Calculations on a Hf atom (bonded to 7 O at 1.95 to 2.48 Å; 2.5 Å from the defect's centre; 4.7 Å into the amorphous HfO2 from the SiO2/HfO2 interface nearest the channel's upper face) at an O vacancy (charge +2; 4.5 Å into the amorphous HfO2 from the SiO2/HfO2 interface nearest the channel's upper face) in a stack of HfO<sub>2</sub>/SiO<sub>2</sub> on a (001)-oriented silicon substrate with DFT-HSE06 (remark: one small model of the interface; includes a wider rearrangement of the stack) yield a ground-state IAO charge of Hf of 1.51 e.